* Y4Se7 [P-42m], (100) surface: r2SCAN+rVV10 specific surface energy 0.71 J/m^2
* tetragonal AgCdInSe₃(106) surface [I-42d]: r2SCAN+rVV10 specific surface energy 0.51 J/m^2
* Ga3AlO6 [R-3], (0001) surface: r2SCAN specific surface energy 1.14 J/m^2
* tetragonal Mg₂Cd₃TeS₄(101) surface [I-4m2]: r2SCAN (remark: may be polar) specific surface energy 0.53 J/m^2
* ZrTa3N4 [Pm-3m], (210) surface: PBEsol (remark: perhaps lowered by a distortion) specific surface energy 2.05 J/m^2
* rhombohedral RbCeTe₂(0001) surface [R-3m]: r2SCAN+rVV10 specific surface energy 0.54 J/m^2
* monoclinic BaSrCoN₂(20-1) surface [C2/m]: r2SCAN specific surface energy 0.32 J/m^2
* monoclinic Zr₂NiSi(11-2) surface [P2₁/m], non-spin-polarized: r2SCAN specific surface energy 1.74 J/m^2
* Ti2Nb3Mo4 [P-3m1], (10-10) surface: r2SCAN+rVV10 specific surface energy 3.03 J/m^2
* monoclinic Ti₂CuSi₂(10-1) surface [C2/m]: r2SCAN specific surface energy 2.05 J/m^2
* Y6Ir5 [C2/m], (201) surface: r2SCAN+rVV10 specific surface energy 1.37 J/m^2
* trigonal RbK₂TbV₂O₈(01-12) surface [P-3m1]: r2SCAN specific surface energy 0.54 J/m^2
* cubic Bi₃In₅O₁₂(100) surface [Ia-3d]: r2SCAN (remark: may be polar) specific surface energy 0.95 J/m^2
* tetragonal Ti₂Si(112) surface [I4/mcm]: PBEsol specific surface energy 2.43 J/m^2
* orthorhombic LiMg₃Ga₃(112) surface [Cmcm]: r2SCAN specific surface energy 0.68 J/m^2
* CaAgPO4 [Cmcm], (112) surface: r2SCAN (remark: perhaps lowered by a distortion) specific surface energy 0.66 J/m^2
* Fe4Al3Si [P4/mmm], (103) surface: r2SCAN specific surface energy 1.81 J/m^2
* NiAuGe2 [P-3m1], (10-11) surface, no spin: r2SCAN specific surface energy 0.91 J/m^2
* hexagonal ScRh₆P₄(30-31) surface [P-6]: r2SCAN specific surface energy 1.60 J/m^2
* rhombohedral Zr₅C₄O(0001) surface [R-3m]: r2SCAN specific surface energy 1.16 J/m^2
* monoclinic Ba₂GeAs₂(110) surface [P2₁/c]: r2SCAN specific surface energy 0.52 J/m^2
* cubic LiSn₄Se₈(311) surface [F-43m]: r2SCAN specific surface energy 0.23 J/m^2
* Fe8Ga2Sn [C2/m], (201) surface: r2SCAN specific surface energy 1.62 J/m^2
* Ti2NbBi [P42/mmc], (212) surface: LDA specific surface energy 1.71 J/m^2